compound  space group  functional  formation energy from the elements [eV per atom]
SnBiLaS$_{5}$  Pmc2$_{1}$, orthorhombic  r2SCAN+rVV10  -1.12
SnNiSb$_{2}$S$_{6}$  P2$_{1}$/c, monoclinic  r2SCAN+rVV10  -0.39
Al$_{4}$Mo$_{3}$B$_{2}$  P2$_{1}$/m, monoclinic  r2SCAN  -0.30
Fe$_{7}$Mo$_{2}$Ti$_{4}$  R$\bar{3}$m, rhombohedral  r2SCAN  -0.14
GeW$_{2}$S$_{6}$  P2$_{1}$/c, monoclinic  r2SCAN+rVV10  -0.70
BiGaZr$_{5}$  Pm, monoclinic  r2SCAN  -0.41
K2Ba3Pd4O8  Pm  r2SCAN  -1.61
cerium vanadate  P2$_{1}$/m, monoclinic  r2SCAN  -3.09